Simulation summary

Formula	Space group	System	Method	Remark	Surface energy [J/m²]	measured
Cd2HgSeTe2	P3m1	(11-20)-oriented surface, 9.0 Å thick film	SCAN	doubtful: it includes the strain energy of another functional's geometry	0.20	-
Cd2SSe	Pmc21	(010) surface, 21.9 Å film	PBEsol+D3(BJ)	doubtful: it includes the strain energy of another functional's geometry	0.59	-
GaAlAsSb	P3m1	(11-20)-oriented surface, 6.2 Å thick film	MACE-MPA-0 (machine-learned potential)	-	0.42	-
In2AlPSb2	Cm	(010) surface, 6.6 Å film	DFT (LDA)	doubtful: it includes the strain energy of another functional's geometry	0.67	-
NiAg	P-6m2	(11-20)-oriented surface, 5.5 Å thick film	PET-OMat-S (machine-learned potential)	-	1.17	-
B1 RbBr	-	(110)-oriented surface, 14.9 Å thick film	SevenNet-l3i5+D3(BJ) (machine-learned potential)	-	0.26	-
Al3BiAsSb	P3m1	(11-20)-oriented surface, 6.4 Å thick film	DFT (LDA)	doubtful: it includes the strain energy of another functional's geometry	0.66	-
MgPb	Pmma	(100)-oriented surface, 10.7 Å thick film	EAM (force field)	-	0.44	-
K2PtF6	P-3m1	(10-10) surface, 5.1 Å film	PET-MAD-S 1.6 (machine-learned potential)	-	0.30	-
PtNiGe2	P21/m	(010) surface, 5.5 Å film	DFT (LDA)	doubtful: it includes the strain energy of another functional's geometry	1.73	-
B20 PdAl	-	(001)-oriented surface, 9.8 Å thick film	DFT-PBEsol	doubtful: it includes the strain energy of another functional's geometry	1.61	-
ZB GaAs	-	(110)-oriented surface, 12.2 Å thick film	DFT-PBEsol	doubtful: it includes the strain energy of another functional's geometry	0.72	surface energy 0.76 J/m² ((110) face, fracture surface energy)
PVO4	I-4	(100)-oriented surface, 10.5 Å thick film	DFT-PBE	-	0.63	-
MgZnSSe	R3m	(11-20)-oriented surface, 8.0 Å thick film	MACE-MPA-0 (machine-learned potential)	-	0.39	-
eta2-AlCu	C2/m	(100) surface, 6.0 Å film	revPBE	doubtful: it includes the strain energy of another functional's geometry	1.27	-
ferroelectric NaNO2	-	(110)-oriented surface, 12.1 Å thick film	DFT (r2SCAN)	-	0.17	-
SrCaSTe	R3m	(11-20)-oriented surface, 8.8 Å thick film	PET-OMAD-S (machine-learned potential)	-	0.66	-
C1b MnPtSb	-	(110)-oriented surface, 11.0 Å thick film	CHGNet 0.3.0 (machine-learned potential)	-	0.51	-
InSb	Pmmn	(010) surface, 12.0 Å film	DFT-PBE	-	0.20	-
chalcopyrite AgGaS2	I-42d	(110)-oriented surface, 6.0 Å thick film	PBE+D3(BJ)	doubtful: it includes the strain energy of another functional's geometry	0.62	-
BeZnS2	R3m	(11-20)-oriented surface, 7.2 Å thick film	PET-OMat-S (machine-learned potential)	-	0.38	-
rhombohedral LaOF	R-3m	(11-20) surface, 6.0 Å film	DFT-PBE	doubtful: it includes the strain energy of another functional's geometry	0.80	-
A-type Ce2O3	-	(0001)-oriented surface, 17.8 Å thick film	PET-OMat-S (machine-learned potential)	-	0.63	-
fcc Cu	-	(110)-oriented surface, 7.5 Å thick film	WC	doubtful: it includes the strain energy of another functional's geometry	1.87	Cu (Fm-3m): mean surface energy 1.7 J/m² (solid-vapor)